Computed values

Crystal, Space group, Case, Method, Remark, Result
InAl2P2Sb, P3m1, -, PBEsol, -, N(E) within ~0.2 eV of E_F 0.158 states/eV per atom; Hill-averaged shear modulus G_H 25.73 GPa; E_Hill 67.85 GPa; c11 95.25 GPa; c12 42.41 GPa; c13 40.60 GPa
AgCu2AsTe4, #121, -, r2SCAN, -, N(E) within ~0.2 eV of E_F 0.212 states/eV per atom
ZrTi2Se6, P-3m1, "-3.6% uniaxial strain along [1-100], other dimensions held", mBEEF, -, N(E) within ~0.2 eV of E_F 0.169 states/eV per atom
La3Al4Ge2, #189, -, SCAN+rVV10, -, N(E) within ~0.2 eV of E_F 0.329 states/eV per atom
Hf2Au2CuZnAl2, P-4m2, -, HSE06, -, N(E) within ~0.2 eV of E_F 0.290 states/eV per atom
BaScSe2, #166, -, r2SCAN, -, "N(E) within ~0.2 eV of E_F 0.506 states/eV per atom; mean Fermi velocity ⟨v_F⟩ 4.695 10⁵ m/s; direction-averaged Drude plasma frequency 3.768 eV; bare in-plane plasma frequency ω_p,ab 3.850 eV; bare c-axis plasma frequency ω_p,c 3.600 eV; ρ_0λ averaged over transport directions 18.97 10⁻¹⁶ Ω m²"
VSn, #191, -, HSE06, -, N(E) within ~0.2 eV of E_F 0.486 states/eV per atom
Y2ZnPt3, #166, in the Y2ZnNi3 lattice, rVV10, -, N(E) within ~0.2 eV of E_F 0.494 states/eV per atom
Ti4Ru3Ag, #47, in the Ti4Ru3Cu lattice, LDA, -, N(E) within ~0.2 eV of E_F 0.675 states/eV per atom
Ir2InSn, #123, -, LAK, -, N(E) within ~0.2 eV of E_F 0.255 states/eV per atom
Ta3In, Pm-3n, at 6 GPa, PBEsol, -, N(E) within ~0.2 eV of E_F 1.433 states/eV per atom
BaHgAsH, #129, -, mBEEF, doubtful: it relaxed to a cell whose proportions differ from the given one's by over 8%, N(E) within ~0.2 eV of E_F 0.102 states/eV per atom
YNiAgZn, #160, -, r2SCAN, -, N(E) within ~0.2 eV of E_F 0.558 states/eV per atom; mean Fermi velocity ⟨v_F⟩ 5.245 10⁵ m/s
Sc4AsSb2Bi, #10, ε_biax = -1.2% in the (001) plane, OFR2, -, N(E) within ~0.2 eV of E_F 0.164 states/eV per atom
ZrNb3CN3, Amm2, -, r2SCAN, -, N(E) within ~0.2 eV of E_F 0.285 states/eV per atom
WP2, C2/m, +3% biaxial strain in the (100) plane, rMS-RPBEl, -, N(E) within ~0.2 eV of E_F 0.271 states/eV per atom; strain energy 30.45 meV per atom; mean biaxial stress (tension positive) 10.70 GPa
CuAl, #131, -, r2SCAN, doubtful, N(E) within ~0.2 eV of E_F 0.241 states/eV per atom
SiC, #115, -, PBEsol, -, N(E) within ~0.2 eV of E_F 0.237 states/eV per atom
ZnSiAs2, #160, P = 1.5 GPa, LDA+SOC, -, N(E) within ~0.2 eV of E_F 0.150 states/eV per atom; mean Fermi velocity ⟨v_F⟩ 4.353 10⁵ m/s
CrPd3, #221, in the CrRh3 lattice, r2SCAN, -, N(E) within ~0.2 eV of E_F 1.218 states/eV per atom; mean Fermi velocity ⟨v_F⟩ 2.794 10⁵ m/s; spin polarization near E_F 52.04 %; maximum site-projected spin moment 3.181 μ_B
ZnSn5, Cmmm, -, HSE06, -, N(E) within ~0.2 eV of E_F 0.420 states/eV per atom
CsCl-type CoAl, -, -, MS2, -, N(E) within ~0.2 eV of E_F 0.381 states/eV per atom; mean Fermi velocity ⟨v_F⟩ 2.749 10⁵ m/s
ordered Zr0.25Ti0.75C, #221, -, PBEsol, -, N(E) within ~0.2 eV of E_F 0.147 states/eV per atom
TaV2C2, #166, -, TPSS, -, N(E) within ~0.2 eV of E_F 0.524 states/eV per atom
TiWSeTe3, #156, -, r²SCAN+rVV10, -, N(E) within ~0.2 eV of E_F 0.226 states/eV per atom
BaPtZn2, #166, -, r2SCAN, -, N(E) within ~0.2 eV of E_F 0.505 states/eV per atom; mean Fermi velocity ⟨v_F⟩ 5.377 10⁵ m/s
Co2CuAl, #225, in the Rh2CuAl lattice, WC, -, N(E) within ~0.2 eV of E_F 1.460 states/eV per atom; mean Fermi velocity ⟨v_F⟩ 1.954 10⁵ m/s; spin polarization near E_F -67.03 %; maximum site-projected spin moment 0.797 μ_B
Mg4PdTl, #97, -, LDA, -, N(E) within ~0.2 eV of E_F 0.363 states/eV per atom
ordered Sn0.25Si0.75, #63, "(100) biaxial strain, ε_∥ = -2.25%, ε_⊥ = 0", PBEsol, -, N(E) within ~0.2 eV of E_F 0.217 states/eV per atom; mean biaxial stress (tension positive) -3.733 GPa
omega-phase Zr, -, -, revTPSS, -, N(E) within ~0.2 eV of E_F 0.980 states/eV per atom; mean Fermi velocity ⟨v_F⟩ 3.269 10⁵ m/s
BaLiIn3, #119, -, HSE06, -, N(E) within ~0.2 eV of E_F 0.378 states/eV per atom
W2PtPd3, #25, -, PBEsol, -, N(E) within ~0.2 eV of E_F 0.567 states/eV per atom; Hill-averaged shear modulus G_H 130.9 GPa; E_Hill 340.4 GPa; direction-averaged Drude plasma frequency 5.301 eV; ρ_0λ averaged over transport directions 9.924 10⁻¹⁶ Ω m²; Poisson's ratio (Voigt–Reuss–Hill average) 0.300